DFT results

Compound	Case	Functional	Remark	Result
O vacancy in amorphous In–Zn–O with a cation ratio In:Zn of 2:1	model 2 (168 atoms/cell), Fermi level at EC, reservoir ½O₂	hybrid DFT (HSE06)	a learned potential made the glass; not checked against measurements; the neutral vacancy may ionise in a larger cell	formation energy at the most stable site (charge 0) 2.44 eV
oxygen vacancy in amorphous In–Ga–Zn–O (In:Ga:Zn = 1:4:1)	model 8 (174 atoms/cell), Fermi level at EC, reservoir ½O₂	DFT (r2SCAN)	a learned potential made the glass; not checked against measurements	formation energy at the most stable site (charge +2) 2.69 eV; formation energy at the most stable site (charge 0) 2.86 eV
missing oxygen atom in an amorphous InGaZnO₄ network quenched at 3 K/ps	model 5 (168 atoms/cell), Fermi level at EC, reservoir ½O₂	DFT (r2SCAN)	a learned potential made the glass; not checked against measurements; the neutral vacancy may ionise in a larger cell	formation energy at the most stable site (charge 0) 2.77 eV
oxygen vacancy in amorphous In–Ga–Zn–O (In:Ga:Zn = 1:3:6)	model 5 (154 atoms/cell), Fermi level at EC, reservoir ½O₂	DFT (r2SCAN)	a learned potential made the glass; not checked against measurements	formation energy at the most stable site (charge +2) 2.25 eV; formation energy at the most stable site (charge 0) 2.83 eV
hydrogen interstitial defect in a-In-Zn-O, In/Zn = 1/1	sample-averaged, Fermi level at the conduction band minimum (n-type limit), ½H₂ reference	HISS	a learned potential made the glass; not checked against measurements	formation energy at the most stable site (charge +1) -1.10 eV; formation energy at the most stable site (charge -1, counting only the hydride at -1) 0.46 eV
an O vacancy in amorphous In2O3	180-atom sample no. 4, Fermi level at the conduction band minimum, against ½O2	DD-PBE0	a learned potential made the glass; not checked against measurements	formation energy at the most stable site (charge +2) 1.61 eV
interstitial H in amorphous In-Ga-Zn oxide (In:Ga:Zn = 4:2:3)	168-atom sample no. 1, Fermi level at the conduction band minimum, against ½H2	hybrid DFT (HSE06)	a learned potential made the glass; not checked against measurements	formation energy at the most stable site (charge +1) -1.28 eV; formation energy at the most stable site (charge -1, counting only the hydride at -1) 0.93 eV; formation energy at the most stable site (charge -1, as a hydroxyl beside two trapped electrons) 0.82 eV
H at an interstitial site in amorphous In-Ga-Zn oxide (In:Ga:Zn = 2:1:3 at. ratio)	model 7 (162 atoms/cell), Fermi level at EC, reservoir ½H₂	HSE06 (relaxed in HSE06)	a learned potential made the glass; not checked against measurements; includes a lasting rearrangement of the glass	formation energy at the most stable site (charge -1, as a hydroxyl beside two trapped electrons) -0.73 eV
oxygen vacancy in amorphous In–Ga–Zn–O (In:Ga:Zn = 1:2:1)	model 1 (171 atoms/cell), Fermi level at EC, reservoir ½O₂	DFT (r2SCAN)	a learned potential made the glass; not checked against measurements	formation energy at the most stable site (charge +2) 2.22 eV; formation energy at the most stable site (charge 0) 2.99 eV
oxygen vacancy in amorphous In–Ga–Zn–O (In:Ga:Zn = 3:1:1)	model 3 (168 atoms/cell), Fermi level at EC, reservoir ½O₂	HSE06 (relaxed in HSE06)	a learned potential made the glass; not checked against measurements	formation energy at the most stable site (charge +2) 1.80 eV; formation energy at the most stable site (charge 0) 2.18 eV
H at an interstitial site in amorphous In-Ga-Zn oxide (In:Ga:Zn = 2:2:1 at. ratio)	model 6 (168 atoms/cell), Fermi level at EC, reservoir ½H₂	HISS	a learned potential made the glass; not checked against measurements; includes a lasting rearrangement of the glass	formation energy at the most stable site (charge -1, as a hydroxyl beside two trapped electrons) -0.13 eV
H at an interstitial site in amorphous In-Ga-Zn oxide (In:Ga:Zn = 5:1:3 at. ratio)	model 3 (168 atoms/cell), Fermi level at EC, reservoir ½H₂	HSE06 (relaxed in HSE06)	a learned potential made the glass; not checked against measurements	formation energy at the most stable site (charge +1) -1.35 eV; formation energy at the most stable site (charge -1, counting only the hydride at -1) 1.18 eV
an O vacancy in amorphous In-Ga-Zn oxide (In:Ga:Zn = 4:1:1)	174-atom sample no. 3, Fermi level at the conduction band minimum, against ½O2	HSE06 (relaxed in HSE06)	a learned potential made the glass; not checked against measurements	formation energy at the most stable site (charge +2) 2.01 eV; formation energy at the most stable site (charge 0) 2.61 eV
interstitial H in amorphous In-Ga-Zn oxide (In:Ga:Zn = 2:3:1)	174-atom sample no. 4, Fermi level at the conduction band minimum, against ½H2	HSE06 (relaxed in HSE06)	a learned potential made the glass; not checked against measurements	formation energy at the most stable site (charge +1) -1.02 eV; formation energy at the most stable site (charge -1, counting only the hydride at -1) 0.67 eV
an O vacancy in amorphous In-Ga-Zn oxide (In:Ga:Zn = 2:1:1)	171-atom sample no. 3, Fermi level at the conduction band minimum, against ½O2	DD-PBE0	a learned potential made the glass; not checked against measurements	formation energy at the most stable site (charge +2) 2.49 eV; formation energy at the most stable site (charge 0) 2.42 eV
interstitial H in amorphous In-Zn oxide (In:Zn = 1:2)	156-atom sample no. 3, Fermi level at the conduction band minimum, against ½H2	DFT (r2SCAN)	a learned potential made the glass; not checked against measurements	formation energy at the most stable site (charge +1) -1.56 eV; formation energy at the most stable site (charge -1, counting only the hydride at -1) 0.91 eV
H at an interstitial site in amorphous In-Ga-Zn oxide (In:Ga:Zn = 5:1:6 at. ratio)	model 3 (162 atoms/cell), Fermi level at EC, reservoir ½H₂	hybrid DFT (HSE06)	a learned potential made the glass; not checked against measurements; includes a lasting rearrangement of the glass	formation energy at the most stable site (charge -1, as a hydroxyl beside two trapped electrons) 0.06 eV
interstitial H in amorphous Ga-Zn oxide (Ga:Zn = 1:2)	156-atom sample no. 7, Fermi level at the conduction band minimum, against ½H2	HSE06 (relaxed in HSE06)	a learned potential made the glass; not checked against measurements; includes a lasting rearrangement of the glass	formation energy at the most stable site (charge -1, as a hydroxyl beside two trapped electrons) 0.03 eV
oxygen vacancy in amorphous In–Ga–Zn–O (In:Ga:Zn = 1:3:2)	model 6 (168 atoms/cell), Fermi level at EC, reservoir ½O₂	HSE06 (relaxed in HSE06)	a learned potential made the glass; not checked against measurements	formation energy at the most stable site (charge +2) 2.83 eV; formation energy at the most stable site (charge 0) 2.54 eV
hydrogen interstitial defect in a-In-Ga-O, In/Ga = 2/1	model 4 (180 atoms/cell), Fermi level at EC, reservoir ½H₂	hybrid DFT (HSE06)	a learned potential made the glass; not checked against measurements	formation energy at the most stable site (charge +1) -1.18 eV; formation energy at the most stable site (charge -1, counting only the hydride at -1) 0.59 eV
oxygen vacancy in amorphous In–Ga–Zn–O (In:Ga:Zn = 2:1:2)	model 5 (161 atoms/cell), Fermi level at EC, reservoir ½O₂	HSE06 (relaxed in HSE06)	a learned potential made the glass; not checked against measurements	formation energy at the most stable site (charge 0) 2.37 eV
hydrogen interstitial defect in a-Ga-Zn-O, Ga/Zn = 2/1	model 6 (168 atoms/cell), Fermi level at EC, reservoir ½H₂	hybrid DFT (HSE06)	a learned potential made the glass; not checked against measurements; includes a lasting rearrangement of the glass	formation energy at the most stable site (charge -1, as a hydroxyl beside two trapped electrons) 0.06 eV